{"compound": "bare rutile TiO2(110)", "system": "ordered monolayer of the thiol C12H23F3S (R-SH → RS* + H*, R = 12,12,12-trifluorododecyl, H* on a surface anion), 3.92 molecules per nm², 3 per cell", "method": "rev-vdW-DF2", "remark": "this kind of calculation missed its lab check; sensitive to the slab's thickness; such changes were mostly too negative; not every molecule is bonded to the surface; protons moved, so the layer isn't quite the equation's product", "work function shift ΔΦ on coating (vacuum-level step, excluding band bending) [eV]": 1.26}